Computed values

Ba2Pd3O4Br2 (I4/mmm, tetragonal) was studied in HSE06, where its computed Eg (direct) equals 0.25 eV and its crystallographic density Dx equals 5.55 g/cm3.